Calculated properties

At the DFT (LDA) level, neutral antisite Al on the As sublattice in rhombohedral Al3GaSb3As in R3m (32-site supercell) (remark: doubtful: the moment doesn't fit the electron count, so bands are partly filled on this k-mesh) shows a cell spin magnetic moment of 0.889 μB and a largest local spin magnetic moment μ_spin of 0.234 μB. According to SCAN+rVV10, neutral antisite Ti on the Sr sublattice in cubic strontium titanium oxide in Pm-3m (40-site supercell) (remark: doubtful: the cell's symmetry or starting geometry may have kept it from a lower structure) has a cell spin magnetic moment of 2 μB and a largest local spin magnetic moment μ_spin of 1.694 μB. At the DFT-PBEsol level, a neutral Li-on-Y antisite in LiYS2 in I41/amd (32-atom cell) (remark: doubtful: the moment doesn't fit the electron count, so bands are partly filled on this k-mesh) shows a cell spin magnetic moment of 1.09 μB and a largest local spin magnetic moment μ_spin of 0.104 μB. At the MS0 level, As at the O position (site 3 of 4) in mullite-type Bi2Al4O9 (1 out of 18) shows a cell spin magnetic moment of 0.999 μB and a largest local spin magnetic moment μ_spin of 0.361 μB. According to LDA+U, Br at the F position in trigonal LiSrCuF6 in P312 (1 out of 18) has a cell spin magnetic moment of 6 μB and a largest local spin magnetic moment μ_spin of 1.104 μB. According to r²SCAN+rVV10, Bi at the Ge position in monoclinic CaTiGeO5 in C2/c (1 out of 4) has a cell spin magnetic moment of 1 μB and a largest local spin magnetic moment μ_spin of 0.273 μB. According to DFT-r2SCAN, Al at the Zn position (next to 5 Pd, 1 Ti and 8 Zn) in tetragonal TiPd2Zn3 in P4mm (1 out of 12) (remark: doubtful) has a cell spin magnetic moment of 1.89 μB. At the SOGGA11-X level, Gd at the La position in double perovskite MgLa2GeO6 (1 out of 6) shows a cell spin magnetic moment of 7 μB and a largest local spin magnetic moment μ_spin of 6.892 μB. According to r²SCAN+D3(BJ), Te at the Br position in tetragonal Sr2H2BrI in P4mm (1 out of 4) has a cell spin magnetic moment of 1 μB and a largest local spin magnetic moment μ_spin of 0.575 μB. At the DFT-PBEsol level, Se at the Cl position (6-fold site) in tetragonal Cs2InCl5 in P4/mmm (1 out of 20) shows a cell spin magnetic moment of 1 μB and a largest local spin magnetic moment μ_spin of 0.567 μB. According to PBEsol+D3(BJ), Si at the As position (6-fold site) in a sheet of arsenic(III) selenide (As2Se3) (6.25% Si substitution) (remark: doubtful) has a cell spin magnetic moment of 0.292 μB and a largest local spin magnetic moment μ_spin of 0.010 μB. According to PBEsol+D3(BJ), Mg substituting for Na in NaBiF6 in R-3 (1 in 4) (remark: doubtful) has a cell spin magnetic moment of 0.399 μB and a largest local spin magnetic moment μ_spin of 0.030 μB.